First-principles data

## orthorhombic NiPtCoFe (Pmmm), -0.5% uniaxial strain along [010]
DFT (PBEsol) results
largest Pt–ligand distance in the first coordination shell: 2.575 Å
mean lateral strain ε_lat: 0.191 %

## monoclinic NiPdPt2Co2 (C2/m), +0.5% biaxial strain in the (001) plane
DFT (PBE) results
largest Pt–ligand distance in the first coordination shell: 2.703 Å
out-of-plane strain ε⊥ for the (001) orientation: -0.455 %

## orthorhombic NiPtSi2 (Pmc2_1)
DFT (PBE) results
largest Pt–ligand distance in the first coordination shell: 2.824 Å

## Pt3NiGe2Si2 (Pm), -1.5% biaxial strain in the (001) plane
DFT (PBEsol) results
largest Pt–ligand distance in the first coordination shell: 2.972 Å
out-of-plane strain ε⊥ for the (001) orientation: 1.616 %

## orthorhombic Pt7Si4 (Imm2)
DFT (PBEsol) results
largest Pt–ligand distance in the first coordination shell: 2.953 Å

## monoclinic Pt2SnTiS8 (C2/m), +2.4% biaxial strain in the (001) plane
DFT (PBE) results
largest Pt–ligand distance in the first coordination shell: 2.435 Å
out-of-plane strain ε⊥ for the (001) orientation: -1.177 %

## orthorhombic PdPtGe2 (Pmc2_1)
DFT (PBEsol) results
largest Pt–ligand distance in the first coordination shell: 2.964 Å

## monoclinic Pd2Pt2GeSi3 (Pm), +1.5% uniaxial strain along [001]
r2SCAN meta-GGA results
largest Pt–ligand distance in the first coordination shell: 3.030 Å
mean lateral strain ε_lat: -0.511 %

## PtAg2H2 (Immm), +1.5% uniaxial strain along [010]
DFT (PBEsol) results
largest Pt–ligand distance in the first coordination shell: 1.679 Å
mean lateral strain ε_lat: -0.572 %

## CoPt2NiSi4 (Pm), +4.5% biaxial strain in the (001) plane
DFT (PBE) results
largest Pt–ligand distance in the first coordination shell: 2.895 Å
out-of-plane strain ε⊥ for the (001) orientation: -4.201 %

## orthorhombic Zn5Pt5Li2 (Cmm2), -1.5% biaxial strain in the (001) plane
DFT (PBEsol) results
largest Pt–ligand distance in the first coordination shell: 3.088 Å
out-of-plane strain ε⊥ for the (001) orientation: 1.108 %

## WMo2Pt6 (C2/m), -0.8% uniaxial strain along [001]
DFT (PBEsol) results
largest Pt–ligand distance in the first coordination shell: 2.799 Å
mean lateral strain ε_lat: 0.211 %